First-principles data

Compound, Symmetry, Method, Result
Ba2Al2As3, C2/m, HSE06 hybrid DFT, theoretical band-gap energy 0.00 eV
TiFe3Rh4, P4/mmm, r2SCAN meta-GGA, main component V_zz of the EFG tensor at Ti -0.07 ×10²¹ V/m²; EFG asymmetry (Ti) 0.00; absolute value of eQV_zz/h at the titanium nucleus 0.408 MHz; maximum titanium nuclear quadrupole resonance (NQR) frequency 0.088 MHz; main component V_zz of the EFG tensor at Rh -3.60 ×10²¹ V/m²; EFG asymmetry (Rh) 0.15
LaYSc, P3m1, r2SCAN meta-GGA, Sc 3d orbital occupancy per atom 1.7; centroid of the occupied Sc 3d PDOS (E_F = 0) -0.70 eV
NbNiCuZn, P4mm, r2SCAN meta-GGA, ρλ along the worst axis 11.6 ×10⁻¹⁶ Ω m²